Computed values

intermetallic SrPtGa3 [Cmcm, #63] | r²SCAN | interband part of Im ε(ω) at a photon energy of 3 eV 11 | interband part of Im ε(ω) at a photon energy of 5 eV 6.5
intermetallic NbPd15Sn4 [P4/mmm, #123] | r²SCAN | interband part of Im ε(ω) at a photon energy of 0.5 eV 48 | interband part of Im ε(ω) at a photon energy of 0.75 eV 46 | interband part of Im ε(ω) at a photon energy of 1 eV 52 | interband part of Im ε(ω) at a photon energy of 1.25 eV 52 | interband part of Im ε(ω) at a photon energy of 1.5 eV 50 | interband part of Im ε(ω) at a photon energy of 2 eV 34
intermetallic HfMnRh2 [P4/mmm, #123] | r²SCAN | interband part of Im ε(ω) at a photon energy of 0.5 eV 14 | interband part of Im ε(ω) at a photon energy of 0.75 eV 16 | interband part of Im ε(ω) at a photon energy of 1 eV 19 | interband part of Im ε(ω) at a photon energy of 1.25 eV 21 | interband part of Im ε(ω) at a photon energy of 1.5 eV 25 | interband part of Im ε(ω) at a photon energy of 2 eV 27
intermetallic Pd2Cu3Ag2 [C2/m, #12] | r²SCAN | interband part of Im ε(ω) at a photon energy of 3 eV 9.4 | interband part of Im ε(ω) at a photon energy of 5 eV 4.8
niobium iron phosphide (Nb4FeP) [P4/mcc, #124] | r²SCAN | interband part of Im ε(ω) at a photon energy of 0.5 eV 93 | interband part of Im ε(ω) at a photon energy of 0.75 eV 58 | interband part of Im ε(ω) at a photon energy of 1 eV 48 | interband part of Im ε(ω) at a photon energy of 1.25 eV 43 | interband part of Im ε(ω) at a photon energy of 1.5 eV 36 | interband part of Im ε(ω) at a photon energy of 2 eV 31
Ag4ZnAl3 [I4/mmm] | r²SCAN | interband part of Im ε(ω) at a photon energy of 0.5 eV 20 | interband part of Im ε(ω) at a photon energy of 0.75 eV 44 | interband part of Im ε(ω) at a photon energy of 1 eV 55 | interband part of Im ε(ω) at a photon energy of 1.25 eV 41 | interband part of Im ε(ω) at a photon energy of 1.5 eV 30 | interband part of Im ε(ω) at a photon energy of 2 eV 15
intermetallic Ca3Ni3Zn [Cmcm, #63] | r²SCAN | interband part of Im ε(ω) at a photon energy of 0.5 eV 62 | interband part of Im ε(ω) at a photon energy of 0.75 eV 43 | interband part of Im ε(ω) at a photon energy of 1 eV 30 | interband part of Im ε(ω) at a photon energy of 1.25 eV 23 | interband part of Im ε(ω) at a photon energy of 1.5 eV 19 | interband part of Im ε(ω) at a photon energy of 2 eV 14
rhodium titanium selenide (RhTi2Se6) [C2/m, #12] | r²SCAN+rVV10 | interband part of Im ε(ω) at a photon energy of 0.5 eV 5.5 | interband part of Im ε(ω) at a photon energy of 0.75 eV 10 | interband part of Im ε(ω) at a photon energy of 1 eV 11 | interband part of Im ε(ω) at a photon energy of 1.25 eV 13 | interband part of Im ε(ω) at a photon energy of 1.5 eV 12 | interband part of Im ε(ω) at a photon energy of 2 eV 11
intermetallic YPd2Ga2 [I4/mmm, #139] | r²SCAN | interband part of Im ε(ω) at a photon energy of 0.5 eV 94 | interband part of Im ε(ω) at a photon energy of 0.75 eV 55 | interband part of Im ε(ω) at a photon energy of 1 eV 36 | interband part of Im ε(ω) at a photon energy of 1.25 eV 21 | interband part of Im ε(ω) at a photon energy of 1.5 eV 14 | interband part of Im ε(ω) at a photon energy of 2 eV 7.3
intermetallic MgCrAu6 [P4/mmm, #123] | r²SCAN | interband part of Im ε(ω) at a photon energy of 0.5 eV 102 | interband part of Im ε(ω) at a photon energy of 0.75 eV 52 | interband part of Im ε(ω) at a photon energy of 1 eV 31 | interband part of Im ε(ω) at a photon energy of 1.25 eV 19 | interband part of Im ε(ω) at a photon energy of 1.5 eV 15 | interband part of Im ε(ω) at a photon energy of 2 eV 9.9
lanthanum nickel silver silicide (La3Ni2Ag2Si4) [Immm, #71] | r²SCAN | interband part of Im ε(ω) at a photon energy of 3 eV 10 | interband part of Im ε(ω) at a photon energy of 5 eV 7.8
titanium gallium silicide (Ti4GaSi7) [I-4m2, #119] | r²SCAN | interband part of Im ε(ω) at a photon energy of 0.5 eV 33 | interband part of Im ε(ω) at a photon energy of 0.75 eV 36 | interband part of Im ε(ω) at a photon energy of 1 eV 36 | interband part of Im ε(ω) at a photon energy of 1.25 eV 31 | interband part of Im ε(ω) at a photon energy of 1.5 eV 23 | interband part of Im ε(ω) at a photon energy of 2 eV 27
copper gallium telluride (Cu3GaTe4) [R3m, #160] | r²SCAN+rVV10 | interband part of Im ε(ω) at a photon energy of 3 eV 4.6 | interband part of Im ε(ω) at a photon energy of 5 eV 12
Ba3Cu2As4 [C2/m] | r²SCAN+rVV10 | interband part of Im ε(ω) at a photon energy of 0.5 eV 19 | interband part of Im ε(ω) at a photon energy of 0.75 eV 17 | interband part of Im ε(ω) at a photon energy of 1 eV 17 | interband part of Im ε(ω) at a photon energy of 1.25 eV 12 | interband part of Im ε(ω) at a photon energy of 1.5 eV 11 | interband part of Im ε(ω) at a photon energy of 2 eV 13
InNbSeS [P3m1, #156] | r²SCAN | interband part of Im ε(ω) at a photon energy of 3 eV 11 | interband part of Im ε(ω) at a photon energy of 5 eV 7.8
intermetallic Sr2Au2Bi3 [C2/m, #12] | r²SCAN+rVV10 | interband part of Im ε(ω) at a photon energy of 3 eV 13 | interband part of Im ε(ω) at a photon energy of 5 eV 6.5
strontium rhodium zinc germanide (SrRhZnGe2) [I-4m2, #119] | r²SCAN | interband part of Im ε(ω) at a photon energy of 0.5 eV 55 | interband part of Im ε(ω) at a photon energy of 0.75 eV 31 | interband part of Im ε(ω) at a photon energy of 1 eV 18 | interband part of Im ε(ω) at a photon energy of 1.25 eV 11 | interband part of Im ε(ω) at a photon energy of 1.5 eV 10 | interband part of Im ε(ω) at a photon energy of 2 eV 8.5
intermetallic Sc3RuRh2 [P4/mmm, #123] | r²SCAN | interband part of Im ε(ω) at a photon energy of 3 eV 10 | interband part of Im ε(ω) at a photon energy of 5 eV 14
intermetallic VCr3 [Fm-3m, #225] | r²SCAN | interband part of Im ε(ω) at a photon energy of 0.5 eV 44 | interband part of Im ε(ω) at a photon energy of 0.75 eV 15 | interband part of Im ε(ω) at a photon energy of 1 eV 3.3 | interband part of Im ε(ω) at a photon energy of 1.25 eV 4.9 | interband part of Im ε(ω) at a photon energy of 1.5 eV 9.9 | interband part of Im ε(ω) at a photon energy of 2 eV 30
La6Si2PBr3 [C2/m, #12] | r²SCAN+rVV10 | interband part of Im ε(ω) at a photon energy of 3 eV 9.2 | interband part of Im ε(ω) at a photon energy of 5 eV 4.8
intermetallic Mg2NbGa4 [I4/mmm, #139] | r²SCAN | interband part of Im ε(ω) at a photon energy of 3 eV 22 | interband part of Im ε(ω) at a photon energy of 5 eV 7.6
strontium zinc antimonide (Sr3Zn2Sb4) [C2/m, #12] | r²SCAN+rVV10 | interband part of Im ε(ω) at a photon energy of 3 eV 16 | interband part of Im ε(ω) at a photon energy of 5 eV 7.4
strontium iridium antimonide (Sr3Ir2Sb4) [C2/m, #12] | r²SCAN+rVV10 | interband part of Im ε(ω) at a photon energy of 0.5 eV 29 | interband part of Im ε(ω) at a photon energy of 0.75 eV 29 | interband part of Im ε(ω) at a photon energy of 1 eV 28 | interband part of Im ε(ω) at a photon energy of 1.25 eV 21 | interband part of Im ε(ω) at a photon energy of 1.5 eV 17 | interband part of Im ε(ω) at a photon energy of 2 eV 12
SmRu2Ge2 [I4/mmm] | r²SCAN | interband part of Im ε(ω) at a photon energy of 0.5 eV 32 | interband part of Im ε(ω) at a photon energy of 0.75 eV 31 | interband part of Im ε(ω) at a photon energy of 1 eV 16 | interband part of Im ε(ω) at a photon energy of 1.25 eV 12 | interband part of Im ε(ω) at a photon energy of 1.5 eV 11 | interband part of Im ε(ω) at a photon energy of 2 eV 16
NbSeS [P-6m2, #187] | r²SCAN+rVV10 | interband part of Im ε(ω) at a photon energy of 3 eV 10 | interband part of Im ε(ω) at a photon energy of 5 eV 13
intermetallic BaCa4Zn [P4/mmm, #123] | r²SCAN | interband part of Im ε(ω) at a photon energy of 3 eV 3.6 | interband part of Im ε(ω) at a photon energy of 5 eV 2.9
intermetallic TaW2Mo [F-43m, #216] | r²SCAN | interband part of Im ε(ω) at a photon energy of 0.5 eV 39 | interband part of Im ε(ω) at a photon energy of 0.75 eV 38 | interband part of Im ε(ω) at a photon energy of 1 eV 31 | interband part of Im ε(ω) at a photon energy of 1.25 eV 33 | interband part of Im ε(ω) at a photon energy of 1.5 eV 32 | interband part of Im ε(ω) at a photon energy of 2 eV 20
Pd5Sn7 [I4mm] | r²SCAN | interband part of Im ε(ω) at a photon energy of 3 eV 12 | interband part of Im ε(ω) at a photon energy of 5 eV 7.5
cobalt aluminum silicide (Co3Al3Si) [R-3m, #166] | r²SCAN | interband part of Im ε(ω) at a photon energy of 3 eV 7.4 | interband part of Im ε(ω) at a photon energy of 5 eV 13
delta-WN [P-6m2, #187] | r²SCAN | interband part of Im ε(ω) at a photon energy of 0.5 eV 48 | interband part of Im ε(ω) at a photon energy of 0.75 eV 47 | interband part of Im ε(ω) at a photon energy of 1 eV 34 | interband part of Im ε(ω) at a photon energy of 1.25 eV 18 | interband part of Im ε(ω) at a photon energy of 1.5 eV 9.8 | interband part of Im ε(ω) at a photon energy of 2 eV 3.6
LaY5P6 [C2/m] | r²SCAN | interband part of Im ε(ω) at a photon energy of 3 eV 8.8 | interband part of Im ε(ω) at a photon energy of 5 eV 9.1
ScPdAg2 [F-43m] | r²SCAN | interband part of Im ε(ω) at a photon energy of 3 eV 12 | interband part of Im ε(ω) at a photon energy of 5 eV 5.2